Simulation summary

CdMgO4Zn2 [No. 38], +2% uniaxial strain along [100] by PBE => computed E_g^dir 0.774 eV
AsNb3P2 [No. 8], +4.5% biaxial strain in the (001) plane by PBEsol => volume 16.9 A^3/atom
GaIn2Sc3Se6Te3, isolated sheet by PBEsol => unit-cell edge length a 6.759 Å, mean distance between the scandium site and the 6 closest atoms 2.808 Å
SiSn [No. 221] by PBE => volume 21.2 A^3/atom